First-principles data

crystal  symmetry  theory  bulk modulus K [GPa]  experimental value
orthorhombic ordered In₀.₄Al₀.₆Sb  #44  PET-MAD-S 1.6 (machine-learned potential)  47  -
TiMo3N4  P-3m1  PET-OMAD-S (machine-learned potential)  324  -
trigonal CoNi₂  #164  PET-OMat-S (machine-learned potential)  194  -
Nb3Cd  Pm-3n  MACE-MPA-0 (machine-learned potential)  119  -
orthorhombic Sc₄AlInN₆  #65  r2SCAN meta-GGA  211  -
triclinic ordered PdAs₀.₅P₁.₅  #1  PET-OMat-S (machine-learned potential)  100  -
orthorhombic AlGa₂N₃  #36  MACE-MPA-0 (machine-learned potential)  163  -
CdO  Fm-3m  MACE-MPA-0 (machine-learned potential)  123  bulk modulus = 148 GPa (monteponite, 298 K, isothermal, K' fixed at 4)
monoclinic Hf₂ZrGeSi₂N₈  #5  MACE-MPA-0 (machine-learned potential)  159  -
tetragonal CsRb₂Ga₉  #119  PET-OMat-S (machine-learned potential)  29  -
orthorhombic Sc₅InN₆  #65  DFT (PBE)  192  -
rhombohedral VGe₂Sb  #160  PET-MAD-S 1.6 (machine-learned potential)  55  -
monoclinic Zn₄Se₂STe  #6  Stillinger-Weber (force field)  79  -
monoclinic TaW₂Mo₂  #12  EAM (force field)  266  -
rhombohedral Cd₂Hg₂SeTe₃  #160  PET-OMAD-S (machine-learned potential)  42  -
BaCu2PAs  I4mm  PET-MAD-S 1.6 (machine-learned potential)  65  -
Bi3SbSe3Te3  Pm  PET-OMAD-S+D3(BJ) (machine-learned potential)  44  -
FeCo8Se8  Fm-3m  PET-OMat-S (machine-learned potential)  95  -
tetragonal Rb₄F₂BrCl  #83  SevenNet-0 (machine-learned potential)  14  -
cubic ordered Sn₀.₃₇₅Si₀.₆₂₅  #215  DFT (PBEsol)  68  -
cubic SrSnO₃  #221  DFT (PBE)  144  -
RuNiSi4  P4/mmm  DFT (PBE)  156  -
Ag3NbS4  P-43m  PET-MAD-S 1.6+D3(BJ) (machine-learned potential)  23  -
Fe3Au5  P2/m  PET-OMat-S (machine-learned potential)  131  -